Calculated properties

When a (110)-oriented chalcopyrite Ga<sub>0.5</sub>Al<sub>0.5</sub>As surface (14.0 Å thick film) is calculated with HISS+SOC, the ionisation energy is 5.80 eV.

We ran GGA-PBEsol on a (010)-oriented HKO surface in P2<sub>1</sub>/c (5.9 Å thick film) and found that its ionisation energy is 3.82 eV.